DFT results

Q: What does PBE give for monoclinic PbSi$_2$Ge$_3$ (Cm, No. 8) (constrained to the SnSi$_2$Ge$_3$ lattice)?
A: The bulk modulus is 65 GPa.

Q: What does SevenNet-0 (machine-learned potential) give for rhombohedral AlGa$_2$ScO$_6$ (R$\bar{3}$, No. 148) (R$\bar{3}$ atomic arrangement with 100% mixed pairs)?
A: The bulk modulus is 201 GPa.

Task: estimate the Stillinger-Weber (force field) result for Cd8S4Se3Te (P3m1).
Answer: bulk modulus 56 GPa

Task: estimate the MACE-MPA-0+D3(BJ) (machine-learned potential) result for trigonal GaIn$_3$Se$_3$S (P3m1, No. 156).
Answer: bulk modulus 34 GPa

Q: What does PBE give for NbMo2 (I4/mmm)?
A: The bulk modulus is 230 GPa.

Task: estimate the MACE-MPA-0 (machine-learned potential) result for orthorhombic Zr$_4$CN$_3$ (Pmmm, No. 47).
Answer: bulk modulus 251 GPa

Q: What does PET-MAD-S 1.6 (machine-learned potential) give for hexagonal SnMgLi$_2$ (P6$_3$/mmc, No. 194) (constrained to the Li$_2$MgPb lattice)?
A: The bulk modulus is 27 GPa.

Task: estimate the r2SCAN result for β-Sc.
Answer: bulk modulus 55 GPa
In experiments on Sc (P63/mmc), the bulk modulus is 56.7 GPa (298 K).

Task: estimate the PET-OMat-S (machine-learned potential) result for Ga5P3Sb2 (R3m).
Answer: bulk modulus 57 GPa

Q: What does SevenNet-0 (machine-learned potential) give for Cd3S2Te (P3m1)?
A: The bulk modulus is 42 GPa.

Task: estimate the MACE-MPA-0 (machine-learned potential) result for CoAgAl2 (P4/mmm).
Answer: bulk modulus 140 GPa

Q: What does MACE-MPA-0 (machine-learned potential) give for tetragonal ordered Cu$_2$P$_{0.5}$As$_{0.5}$ (P4mm, No. 99)?
A: The bulk modulus is 120 GPa.